Calculated properties

compound	symmetry	method	transverse speed of sound in a polycrystal [km/s]	elastic Debye temperature [K]
CdCu2SiSeTe3	Cm, no. 8	DFT-LDA	2.058	233.0
Y2AgAuS4	Pm	DFT (PBEsol)	1.428	170.8